First-principles data

We ran r²SCAN on Co4Ni (space group I4/m) and found that its 3d-projected local density of states at the Fermi level per eV per cobalt atom is 0.81 and its 3d-projected local density of states at the Fermi level per eV per nickel atom is 0.79.

We ran r²SCAN+rVV10 on Cs6AuH2Br3 (space group C2/m) and found that its minimum Cs–H interatomic distance is 3.22 Å, its minimum Cs–Au interatomic distance is 3.48 Å and its minimum Cs–Br interatomic distance is 3.49 Å.

We ran r²SCAN on CaIrGe (space group P2_1/c) and found that its plasma energy is 2.56 eV, its rms electron group velocity at EF is 4.01 ×10⁵ m/s, its electrical resistivity times electron MFP is 32.1 ×10⁻¹⁶ Ω m², its minimum plasma frequency is 1.87 eV, its maximum plasma energy ħω_p is 2.87 eV and its ρλ product along the best axis is 26.8 ×10⁻¹⁶ Ω m².

When KGd2CuSe4 (space group Cmcm) is calculated with r²SCAN+rVV10 shifted to the HSE06 gap, the refractive index in the long-wavelength limit is 2.53, the high-frequency dielectric constant ε∞ is 6.42, the refractive index at 589 nm is 2.80, the Δn (long-wavelength limit) is 0.125, the Δn(589 nm) is 0.119 and the direct absorption edge (α = 1 μm⁻¹) is 2.09 eV.

When ZrInBi (space group I4/mmm) is calculated with r²SCAN+rVV10, the bulk modulus K is 74 GPa.

We ran r²SCAN + SOC on LiAc2BiO6 (space group P2_1/c) and found that its valence-band spin splitting is 0.00 meV, its spin-splitting parameter α of the valence band is 0.00 eV Å, its SOC-induced conduction-band spin splitting is 0.00 meV and its conduction-band spin-splitting coefficient α is 0.00 eV Å.

When Na3TbBi2S6 (space group C2/m) is calculated with HSE06 (remark: 4f levels left out), the calculated band gap is 2.8 eV.

We ran r²SCAN+rVV10 on AgNO2 (space group C2) and found that its energy above the convex hull is 102 meV/atom, its cohesion energy is 3.60 eV atom⁻¹ and its density is 5.02 g cm⁻³. When AgNO2 (Imm2) is measured, the density is 4.5 g/cm³.

When Ba2ZnZrSe5 (space group Cmc2_1) is calculated with r²SCAN+rVV10 shifted to the HSE06 gap, the refractive index in the long-wavelength limit is 2.64, the high-frequency dielectric constant ε∞ is 6.96, the refractive index at 589 nm is 2.98, the Δn (long-wavelength limit) is 0.187, the Δn(589 nm) is 0.356 and the direct absorption edge (α = 1 μm⁻¹) is 1.71 eV.

We ran r²SCAN+rVV10 on C8H12N2S2Zn2 (space group Cmc2_1) and found that its C11 is 122 GPa, its C12 is 13.5 GPa, its C13 is 21.4 GPa, its C22 is 34.5 GPa, its C23 is 10.9 GPa and its C33 is 61.4 GPa.

We ran r²SCAN+U+rVV10 on NiFe2Cl8 (space group C2/m) and found that its effective mass of holes in the b direction is 6.3 m_e, its hole effective mass at 11° from [10−1] is 9.6 m_e and its hole effective mass at 29° from [101] is 28 m_e.

When Rb5Au2Te (space group I4/mcm) is calculated with r²SCAN, the real part of the dielectric function at 633 nm is 3.5 and the absorptive part ε2 of the complex permittivity for 633 nm light is 0.49.

We ran r²SCAN+U+rVV10 on NaBaCrCl6 (space group P312) and found that its volume is 27 Å³ per atom.

We ran r²SCAN on Na4ZnO3 (space group Cc) and found that its volume is 15 Å³ per atom.

When SrBi4Cu3O12 (space group Im-3) is calculated with HSE06, the maximum absolute site-projected moment within Cu spheres is 0.69 μ_B.

We ran r²SCAN on Zn2TiO4 (space group C2/m) and found that its effective electron mass in the b direction is 0.99 m_e, its me* (4° from [10−1]) is 3.5 m_e and its effective mass of electrons at an angle of 26° to the normal of the ab plane is 4.5 m_e.